Computed values

At the r²SCAN+U level, Mn3Ti3Sb2O16 (space group #1) shows a manganese 3d occupation number per atom of 4.9, a Mn 3d-band center vs. VBM (occupied states) of -4.22 eV, a titanium 3d occupation number per atom of 1.9, a Ti 3d-band center vs. VBM (occupied states) of -4.43 eV, an antimony 5s occupation number per atom of 0.7 and a Sb 5s-band center vs. VBM (occupied states) of -9.15 eV.
At the r2SCAN level, NbNi5Zn4 (space group P4/mmm) shows a niobium 4d occupation number per atom of 4.4, a centroid of the occupied Nb 4d PDOS (E_F = 0) of -2.54 eV, a nickel 3d occupation number per atom of 9.0, a centroid of the occupied Ni 3d PDOS (E_F = 0) of -1.91 eV, a zinc 3d occupation number per atom of 10 and a centroid of the occupied Zn 3d PDOS (E_F = 0) of -7.45 eV.
According to r²SCAN+rVV10, NaAu3HfTe4 (space group #215) has a gold 5d occupation number per atom of 9.8, an Au 5d-band center vs. VBM (occupied states) of -3.93 eV, a hafnium 5d occupation number per atom of 3.1, a Hf 5d-band center vs. VBM (occupied states) of -2.77 eV, a tellurium 5s occupation number per atom of 1.8 and a Te 5s-band center vs. VBM (occupied states) of -11.61 eV.
According to r2SCAN, CaMg2Ti2O7 (space group Cmc21) has a titanium 3d occupation number per atom of 2.0, a Ti 3d-band center vs. VBM (occupied states) of -3.01 eV, an oxygen 2p occupation number per atom of 5.1 and an O 2p-band center vs. VBM (occupied states) of -1.94 eV.
At the r²SCAN+rVV10 level, C14H13N3OS (space group #2) shows a nitrogen 2p occupation number per atom of 3.6, a N 2p-band center vs. VBM (occupied states) of -5.28 eV, a sulfur 3p occupation number per atom of 4.4 and a S 3p-band center vs. VBM (occupied states) of -1.20 eV.
According to r2SCAN, Ti4Zn5Al2 (space group P2/m) has a titanium 3d occupation number per atom of 3.1, a centroid of the occupied Ti 3d PDOS (E_F = 0) of -1.43 eV, a zinc 3d occupation number per atom of 9.9, a centroid of the occupied Zn 3d PDOS (E_F = 0) of -7.34 eV, an aluminum 3p occupation number per atom of 2.7 and a centroid of the occupied Al 3p PDOS (E_F = 0) of -3.38 eV.
According to r2SCAN, Ti11Ni4Ga9 (space group #65) has a titanium 3d occupation number per atom of 2.9, a centroid of the occupied Ti 3d PDOS (E_F = 0) of -1.95 eV, a nickel 3d occupation number per atom of 8.8, a centroid of the occupied Ni 3d PDOS (E_F = 0) of -2.82 eV, a gallium 4s occupation number per atom of 1.1 and a centroid of the occupied Ga 4s PDOS (E_F = 0) of -7.17 eV.
According to r2SCAN, Rb2Be3Se4 (space group #72) has a rubidium 4p occupation number per atom of 6.0, a Rb 4p-band center vs. VBM (occupied states) of -10.71 eV, a selenium 4p occupation number per atom of 4.7 and a Se 4p-band center vs. VBM (occupied states) of -1.89 eV.
At the r2SCAN level, Ca6Au5Zn (space group #71) shows a gold 5d occupation number per atom of 9.9, a centroid of the occupied Au 5d PDOS (E_F = 0) of -4.70 eV, a zinc 3d occupation number per atom of 10 and a centroid of the occupied Zn 3d PDOS (E_F = 0) of -7.33 eV.
According to r2SCAN, Ca2Cu4Ga3 (space group #64) has a copper 3d occupation number per atom of 9.7, a centroid of the occupied Cu 3d PDOS (E_F = 0) of -3.31 eV, a gallium 4s occupation number per atom of 1.4, a centroid of the occupied Ga 4s PDOS (E_F = 0) of -6.41 eV, a gallium 4p occupation number per atom of 2.8 and a centroid of the occupied Ga 4p PDOS (E_F = 0) of -2.78 eV.
At the r²SCAN+U level, CuSeO4 (space group #2) shows a copper 3d occupation number per atom of 9.2, a Cu 3d-band center vs. VBM (occupied states) of -3.22 eV, a selenium 4p occupation number per atom of 1.4, a Se 4p-band center vs. VBM (occupied states) of -5.82 eV, an oxygen 2p occupation number per atom of 4.9 and an O 2p-band center vs. VBM (occupied states) of -2.74 eV.
At the r2SCAN level, La6Au2C (space group P21/c) shows a carbon 2p occupation number per atom of 3.0 and a centroid of the occupied C 2p PDOS (E_F = 0) of -2.08 eV.
According to r²SCAN+U, CsNiTc2O8 (space group P-1) has an oxygen 2p occupation number per atom of 4.8 and a centroid of the occupied O 2p PDOS (E_F = 0) of -5.31 eV.
According to r²SCAN+rVV10, CaLa2HfAs4 (space group #10) has a lanthanum 5d occupation number per atom of 2.0, a lanthanum 4f occupation number per atom of 0.2, a centroid of the occupied La 4f PDOS (E_F = 0) of -1.35 eV, a hafnium 5d occupation number per atom of 2.7, an arsenic 4s occupation number per atom of 1.6 and a centroid of the occupied As 4s PDOS (E_F = 0) of -10.01 eV.
According to r²SCAN+rVV10, Cs2Ce2SnS6 (space group C2/m) has a cesium 5p occupation number per atom of 6.0, a Cs 5p-band center vs. VBM (occupied states) of -8.55 eV, a cerium 5d occupation number per atom of 2.1, a cerium 4f occupation number per atom of 1.0, a Ce 4f-band center vs. VBM (occupied states) of -1.39 eV and a tin 5s occupation number per atom of 1.8.
At the r²SCAN+U level, TlPbNpCl6 (space group P-31c) shows a neptunium 6d occupation number per atom of 1.6, a neptunium 5f occupation number per atom of 4.2, a Np 5f-band center vs. VBM (occupied states) of -0.30 eV, a chlorine 3p occupation number per atom of 5.4 and a Cl 3p-band center vs. VBM (occupied states) of -3.17 eV.